Task: estimate the r2SCAN meta-GGA result for Sr2Ta2O7 in C2/m, no. 12.
Answer: average longitudinal optical (LO) phonon energy 59 meV

Q: What does r2SCAN meta-GGA give for ScSi in Pnma, no. 62?
A: The temperature coefficient of resistivity at 300 K is 0.41 % per K, the specific electrical resistance at 77 K is 1.5 uOhm cm, the 8 nm wire resistivity at 300 K along the best of three axes is 15 uOhm cm, the current-weighted carrier mean free path ℓ (300 K) is 9.6 nm, the Drude momentum relaxation time at 300 K is 19 fs and the electronic part of the thermal conductivity at 300 K derived from the electrical resistivity via the W–F law is 39 W/m-K.

Q: What does r2SCAN + SOC give for holes in the valence band of orthorhombic Sr2Si in Pnma, no. 62 (remark: The undoped crystal's own electrons and holes change the coefficient by 10 μV/K or more up to 10¹⁸ per cm³ at 600 K and up to 10¹⁹ at 900 K, and the second set's often at heavier doping and lower temperature too. Those values, of which some even have their sign reversed, hang on the gap, and on giving electrons and holes the same relaxation time. r2SCAN usually makes a gap too narrow. HSE06 gives these bands a gap of 0.83 eV)?
A: The thermopower S with 1e+18 carriers/cm³ at 600 K is 578 μV K⁻¹, the thermopower S with 1e+19 carriers/cm³ at 600 K is 452 μV K⁻¹, the thermopower S with 1e+20 carriers/cm³ at 600 K is 261 μV K⁻¹ and the thermopower S with 1e+21 carriers/cm³ at 600 K is 103 μV K⁻¹.

Task: estimate the r2SCAN meta-GGA result for Li3Y(BO3)2 in P21/c, no. 14.
Answer: Li root mean square displacement (1D RMSD) at 0 K 0.081 Å, Y root mean square displacement (1D RMSD) at 0 K 0.036 Å, B root mean square displacement (1D RMSD) at 0 K 0.053 Å and O root mean square displacement (1D RMSD) at 0 K 0.058 Å